DFT results

1. KLaTa2O6 (Fm-3m), F substituting for O, 8.33% F: PBEsol mean density of states in a window of roughly ±0.4 eV centred on EF 0.266 states/eV per atom
2. TiRu4Ge3 (I4/mmm, #139), Mn_{Ti}, 1 out of 4: r2SCAN mean density of states in a window of roughly ±0.4 eV centred on EF 0.228 states/eV per atom, spin polarization P close to the Fermi level 21.39 %, total magnetization of the cell 3.683 μB, maximum site-projected spin moment 3.744 μB
3. RuRh4Pt7 (P-3m1, #164): r2SCAN+SOC mean density of states in a window of roughly ±0.4 eV centred on EF 1.402 states/eV per atom
4. Pt6CuIn (P4/mmm): LDA (remark: doubtful: the average over energy may be far from the value at the Fermi level itself, and can even change the other way) mean density of states in a window of roughly ±0.4 eV centred on EF 0.843 states/eV per atom
5. Y2PdGa (P4/mmm, #123), Ge_{Ga}, 1 out of 8: r2SCAN+SOC mean density of states in a window of roughly ±0.4 eV centred on EF 0.528 states/eV per atom
6. Sc2FeC2 (C2/m, #12): BEEF-vdW mean density of states in a window of roughly ±0.4 eV centred on EF 0.578 states/eV per atom, spin polarization P close to the Fermi level 5.78 %, maximum site-projected spin moment 0.679 μB
7. W2RuAl5 (P4/mmm, #123): r2SCAN mean density of states in a window of roughly ±0.4 eV centred on EF 0.521 states/eV per atom
8. Zr6Bi2As (P31m, #157), Sb_{Bi}, 1 out of 6: LDA mean density of states in a window of roughly ±0.4 eV centred on EF 0.860 states/eV per atom